When AuInSe2 (space group No. 166) is calculated with r²SCAN, the calculated energy gap is 0.3 eV.

We ran Meep, on r2SCAN on Fe8Ni (space group No. 139) and found that its photomask dense-line image contrast is 94.0 % and its mask ΔBF between two pitches is 15.3 nm.